Calculated properties

Compound & Space group & Method & Remark & net spin moment [μ_B/atom] \\
\hline
rutile (TiO$_{2}$) & - & r2SCAN+rVV10 & - & 0.0 \\
CaCuO$_{2}$ & P4/mmm, no. 123 & r2SCANh & - & 0.0 \\
TiGeTe4 & P2/m & r2SCAN+D4 & - & 0.0 \\
NdPa$_{2}$O$_{6}$ & P-3m1, no. 164 & hybrid DFT (HSE06) & 4f moments left out; the magnetic order is undecided & 0.1 \\
Sr$_{3}$NdMn$_{2}$O$_{8}$ & Amm2, no. 38 & DFT (r2SCAN) & 4f moments left out; the magnetic order is undecided & 0.5 \\
Li$_{2}$Ti$_{6}$O$_{13}$ & C2/m, no. 12 & DFT (r2SCAN) & - & 0.0 \\
Hg$_{2}$ZnTe$_{3}$ & Cc, no. 9 & hybrid DFT (HSE06) & - & 0.0 \\
SrNi$_{10}$Bi$_{6}$ & Pnma, no. 62 & DFT (r2SCAN) & - & 0.0 \\
Bi$_{3}$Ta$_{12}$SbO$_{36}$ & Cm, no. 8 & r2SCANh & - & 0.0 \\
Ce3Al4Si6 & P-3m1 & DFT (r2SCAN) & the magnetic order is undecided & 0.2 \\
Zn$_{2}$Zr$_{3}$O$_{8}$ & P6$_{3}$mc, no. 186 & DFT (r2SCAN) & - & 0.0 \\
NiSbS3 & C2/m & DFT (r2SCAN) & - & 0.0 \\
VSiO3 & C2/c & DFT (r2SCAN) & - & 0.0 \\
Ca$_{7}$Zr$_{8}$Sn(BO$_{3}$)$_{16}$ & R-3, no. 148 & PBE0 & - & 0.0 \\
SrErAuSe$_{3}$ & Cmcm, no. 63 & r2SCAN+rVV10 & 4f moments left out & 0.0 \\
Al$_{2}$MoO$_{6}$ & P4$_{2}$/mnm, no. 136 & r2SCANh & - & 0.0 \\
In7V8WO32 & C2/m & HSEsol & the magnetic order is undecided & 0.1 \\
LaAg$_{4}$Cd$_{8}$ & I4/mmm, no. 139 & r2SCAN+rVV10 & - & 0.0 \\
HgP & R-3m & DFT (r2SCAN) & - & 0.0 \\
RbSr2Nb3O10 & P4/mmm & DFT (r2SCAN) & - & 0.0 \\
Sc$_{2}$Co$_{21}$B$_{6}$ & Fm-3m, no. 225 & DFT (r2SCAN) & - & 1.0 \\
La$_{2}$Mg$_{7}$ & P-3m1, no. 164 & r2SCAN+rVV10 & - & 0.0 \\
Mg$_{11}$Zn$_{24}$GeO$_{36}$ & Fmm2, no. 42 & r2SCANh & - & 0.0 \\
SrPt$_{4}$P$_{6}$ & C2/c, no. 15 & DFT (r2SCAN) & - & 0.0 \\
InAsTe$_{2}$ & R3m, no. 160 & r2SCAN+rVV10 & - & 0.0 \\
CdSn$_{2}$Te$_{3}$ & P-3m1, no. 164 & r2SCAN+rVV10 & - & 0.0 \\
Nd$_{2}$RhGe$_{3}$ & Pmm2, no. 25 & r2SCAN+rVV10 & 4f moments left out & 0.0 \\
ZnSiSbP & I2$_{1}$2$_{1}$2$_{1}$, no. 24 & DFT (r2SCAN) & - & 0.0 \\
SrPtSi2 & Cmcm & r2SCAN+rVV10 & - & 0.0 \\
Al$_{2}$O$_{3}$ & Cc, no. 9 & r2SCAN+rVV10 & - & 0.0 \\
Sc31MoAg32 & Im-3m & DFT (r2SCAN) & - & 0.0 \\
La$_{8}$P$_{4}$S$_{3}$ & R-3m, no. 166 & r2SCAN+rVV10 & - & 0.0 \\